crystal, symmetry, case, method, remark, result
"tBuCOOH adsorbed on hydroxylated monoclinic ZrO2(-111), with 4.5 bridging OH per nm²", -, "adsorbed without dissociation, 0.75/nm²", r2SCAN+rVV10, "at best metastable, as a reacted form is lower in r2SCAN+rVV10", "E_def,surf 0.33 eV; deformation energy of the adsorbate 0.28 eV; adsorbate-surface interaction energy E_int at the adsorbed geometry -2.10 eV; nonlocal dispersion component of E_ads -0.38 eV"
O vacancy near the (11̄00)-oriented 4H-SiC/SiO₂ interface, -, "4.6 Å into the amorphous SiO2 from interface 2, at a site bonded to 2 Si, Fermi level at the VBM of 4H-SiC, against O2 molecules", HISS, one site in one model; not converged with the cell's size; not checked against measurements, E_f (q = +2) 2.47 eV
"nitrogen incorporated in place of oxygen in an amorphous oxide of In, Ga and Zn in the atomic ratio 1:4:1", -, site-averaged, HISS, "a learned potential made the glass; not checked against measurements, and a related check on crystals missed", (-/+) defect level below the bottom of the conduction band 1.48 eV; (-/+) defect level above the top of the valence band 2.44 eV
amorphous In-Ga-Zn oxide (In:Ga:Zn = 2:2:1), -, "O atom (of a hydroxyl; neighbours Ga at 1.87 Å (which has 4 O), In at 2.21 Å (5 O); H at 0.978 Å; 0.98 Å from the defect) at interstitial H (charge -1; as a hydroxyl; nearest metals Ga at 2.5 Å, In at 2.7 Å, Ga at 3.2 Å, In at 3.2 Å and Ga at 3.5 Å)", r2SCAN, "such values missed their lab check; a learned potential made the glass; it may ionize in a larger cell; metals trap two of the electrons, and in HSE06 such forms are almost never as stable as charge +1; includes a lasting rearrangement of the glass; the sign means little, as η is near 1", NQCC C_Q for ¹⁷O -5.95 MHz; η (EFG) 0.92
amorphous InGaZnO4, -, "Ga atom (bonded to 5 O at 1.86 to 2.12 Å), defect-free, quenched sample 8", r2SCAN with semicore states, such values missed their lab check; a learned potential made the glass, ⁷¹Ga NMR quadrupolar coupling parameter C_Q -21.0 MHz
amorphous In-Ga-Zn oxide (In:Ga:Zn = 10:1:1), -, "In atom (with a share of the trapped electrons; neighbours O at 2.12, 2.15 and 2.16 Å; nearest metal In at 2.87 Å; 1.53 Å from the defect) at an O vacancy (charge 0; the missing O was bonded to 3 In; nearest metals In at 1.5 Å, In at 1.9 Å, In at 2.6 Å, In at 3.0 Å and In at 3.5 Å)", HSE06 ΔSCF on r2SCAN geometries, not checked against measurements; a learned potential made the glass, "In 3d chemical shift in binding energy, referenced to the average of all In sites in the defect-free film 0.20 eV"
β-silicon nitride, -, "C_Si–Mg_Si center, charge -2, C1 symmetry, further mode above the host's phonon bands: the 2nd highest of 2, largest on an N with 2 Si and 1 Mg as neighbours", r2SCAN, further local modes may be missing, harmonic vibrational frequency 1177 cm-1
Σ21 (541)[-111] symmetric tilt grain boundary in bcc Fe, -, -, PBEsol, not checked against measurements, "work of separation, W_sep 4.51 J/m^2"
clean (101̄0) surface of GaN, -, "C atom (in CH3In; bonded to 3 H and In) of reacted InMe3 (split into CH3In (on Ga and N), CH3 (on N) and CH3 (on Ga)), at a coverage of 1.01/nm²", PBEsol ΔSCF on r2SCAN+rVV10 geometries, not checked against measurements; other products may be lower, chemical shift ΔE_b of the C 1s core level relative to C with 3 H and one In as bonded neighbours in an isolated In(CH3)3 molecule -0.41 eV
interstitial molecular N₂ in amorphous indium gallium oxide (In:Ga = 1:1), -, "at a site beside a void where it rests at charge 0 as an N2 molecule, with N bonded to In at 2.60 Å, and N bonded to Ga at 2.28 Å, Fermi level at the conduction band minimum, against N2 gas", DD-PBE0, a learned potential made the glass; not checked against measurements; without dispersion; one site in one model, E_f (q = 0) 0.83 eV
gaseous Bi(NiPr2)3, -, -, PBE0-D3(BJ), -, electric dipole moment 1.29 D; E(HOMO) -5.31 eV; calculated HOMO–LUMO gap 4.97 eV; zero-point energy (ZPE) 1532.3 kJ/mol; standard entropy S° at 298 K 790 J/(mol K); strongest IR band position (harmonic) 3043 cm-1
tetragonal (P4mm) PbTiO₃(001) sandwiched between short-circuited V(001) electrodes, -, "17 cation planes thick, ending in PbO, bcc V strained to fit the film, abrupt single-domain model, planes counted from the interface that the polarization points away from", r2SCAN+rVV10, not checked against measurements; the electrode is strained by up to 7.9%, plane-resolved DOS at E = E_F in cation plane no. 7 0.00035 per eV per cation; plane-resolved DOS at E = E_F in cation plane no. 8 0.028 per eV per cation; plane-resolved DOS at E = E_F in cation plane no. 9 0.00026 per eV per cation; plane-resolved DOS at E = E_F in cation plane no. 10 0.023 per eV per cation; plane-resolved DOS at E = E_F in cation plane no. 11 0.00022 per eV per cation; plane-resolved DOS at E = E_F in cation plane no. 12 0.016 per eV per cation
N on O's site in amorphous In-Zn oxide (In:Zn = 1:5), -, -, DD-PBE0, "a learned potential made the glass; not checked against measurements, and a related check on crystals missed; a single hole may be bound too weakly", σ of ε(+1/0) over sites 0.33 eV; σ of ε(0/-1) over sites 0.15 eV; σ[ε(+1/0) − E_V] over sites 0.35 eV; σ[ε(0/-1) − E_V] over sites 0.17 eV
the reaction SiH3OC(CF3)(CHC(CF3)(O))* → SiH2OC(CF3)(CHC(CF3)(O))* + H* on Rh(211), -, -, harmonic transition-state theory on rev-vdW-DF2, this method missed its lab check on barriers; a much lower path may exist; it probably has a faster way to split; no saddle was found on the path; further bonds break past the saddle, "log10 k_f(200 °C) in s⁻¹ -7.5; log10 k_f(300 °C) in s⁻¹ -3.5; log10 k_f(400 °C) in s⁻¹ -0.7; log10(k_rev/s⁻¹) at 300 °C, per site at unit coverages -16.9; log10 of the fraction of gas-phase collisions with the surface that lead to reaction at 300 °C -1.7"
"Si(111), with one H on each top Si atom", -, "etch step (*Si)SiF3 + HCl(g) → *SiH + SiClF3(g) (HCl breaking the last Si-Si back bond; once the site has reacted with 2 HF), 1.15 nm² cell", r2SCAN+rVV10, other bonds change too, zero-point vibrational energy correction to the barrier from the adsorbed state -0.04 eV; change in zero-point energy from the separated reactants to the transition state -0.01 eV
gaseous TaO(NEtMe)3, -, -, PBE0-D3(BJ), -, electric dipole moment 3.74 D; E(HOMO) -5.84 eV; calculated HOMO–LUMO gap 5.49 eV; zero-point energy (ZPE) 876.7 kJ/mol; standard entropy S° at 298 K 623 J/(mol K); strongest IR band position (harmonic) 2988 cm-1
amorphous SiO2 with 4.1 OH per nm², -, "reaction Ru(tmm)(CO)3 → Ru(tmm)(CO)2* + CO (Ru(tmm)(CO)3 = tricarbonyl(trimethylenemethane)ruthenium) at a full inhibitor layer of tris(dimethylamino)(methyl)silane (bound by SiMe(NMe2)3 + H* → SiC5H15N2* + C2H7N; 1.4 per nm²), less one molecule per cell,, 1.45 nm² cell", rev-vdW-DF2//r2SCAN+rVV10, not checked against measurements; one patch of a glass that a learned potential made; the slab has a lower form, E(adsorbed products) − E(separated reactants) 0.97 eV; ΔE_r for non-interacting reactants going to non-interacting products 1.09 eV
"HfO₂ + 6.25 at.% Ni (cation basis), orthorhombic Pbca, antipolar, with 3.12% of O sites empty to balance the dopant charge", -, "fully relaxed, single Hf₃₀Ni₂O₆₂ SQS", r2SCAN+rVV10, -, "average volume per cation 32.80 Å3; total magnetic moment of the cell (spin only, ferromagnetic initialization) 4 μ_B"
carbon, Fd3̄m, "Cᵢ–Cᵢ center, charge -1, spin 1/2, about C1 symmetry, nucleus: C with 4 C at 1.49 to 1.58 Å, 4.11 Å from the atom with the most spin", DD-PBE0 on HSE06 geometries, -, isotropic HFCC for ¹³C 51.5 MHz; ¹³C anisotropic hyperfine parameter b (A∥ = a + 2b) 3.98 MHz; Voronoi atomic spin population ρ 0.038 electrons
gaseous RuCpCl(CO), -, name: carbonylchloro(cyclopentadienyl)ruthenium, PBE0-D3(BJ)//ωB97X-D3(BJ), not checked against measurements, vertical ionization energy 8.07 eV; adiabatic IP 7.84 eV; EA_v 1.41 eV; adiabatic electron affinity EA_ad 1.77 eV; vertical electron detachment energy of the anion 2.06 eV
defect complex V_O + 2 H near the heterointerface of an amorphous Al₂O₃ film on amorphous InGaZn₄O₇, -, 1.0 Å from interface 1 on the amorphous InGaZn₄O₇ side, r2SCAN, one site in one model; not checked against measurements, energy released on binding 2 free H atoms at constant charge +1 3.61 eV; energy released on binding 2 free H atoms at constant charge 0 4.45 eV
N_O-H complex near the amorphous Al₂O₃/bixbyite In₂O₃(001) interface, -, "2.5 Å inside the bixbyite In₂O₃ layer, measured from interface 1", TASK, one site in one model; shallow levels aren't counted; the passivant doesn't stay bonded at the defect, "stable defect charge at E_F = 0, with E_F measured from the VBM of bixbyite In₂O₃ 4 e; ground-state defect charge q for ε_F at the conduction-band minimum of In₂O₃ (bixbyite) 0.00 e"
gas-phase reaction SiH3Et → SiH2 + C2H6, -, -, CCSD(T)//PBE0-D3(BJ), the same calculation in ωB97M-V missed its lab check, "enthalpy of activation, ΔH‡, at T = 298 K for one step 287.7 kJ/mol"
monoclinic hafnium oxide, -, "Hᵢ–Hᵢ center, spin magnetic moments of 1 and 0 μB in charge states -1 and -2, respectively, metastable in charge state -1", DD-r2SCAN, one charge is never the lowest (negative U); it has rearranged away from the named sites; the pair isn't bound at some charges; such values missed their lab check, vertical emission energy for radiative electron capture at charge state -1 1.19 eV; vertical photoionisation energy for electron release from charge state -2 4.97 eV